rev-vdW-DF2//r2SCAN+rVV10 predicts that CNMe adsorbed on hydroxylated α-Al2O3(0001), with 15.3 bridging OH per nm² (coverage 0.73 per nm², intact) (remark: not checked against measurements) has an adsorption energy E_ads (negative = exothermic) of -0.37 eV.
rev-vdW-DF2 predicts that CH2NH adsorbed on Mo(110) (remark: this method missed its lab check) has an E_ads (negative if bound) of -2.66 eV and a formation energy E_f with respect to gaseous CH4, NH3 and H2 of -0.26 eV.
RPBE-D3//r2SCAN+rVV10 predicts that the Si(100)-(2×1) surface bearing one OH and one H per Si–Si dimer (all OH on the same side of the row) plus adsorbed atomic bromine (at an adsorbate coverage of 0.85 per square nanometre) (remark: not checked against measurements; a self-trapped state could be lower; the gap nearly closes, so it's sensitive to the cell and method) has an adsorption energy E_ads (negative = exothermic) of -1.45 eV and an adsorption energy referenced to half a gas-phase Br2 molecule of -0.33 eV.
r2SCAN+rVV10 gives Si(OEt)4 adsorbed on bare monoclinic HfO2(-111) (coverage 0.76 per nm², intact) (remark: not checked against measurements) an adsorption energy E_ads (negative = exothermic) of -3.37 eV.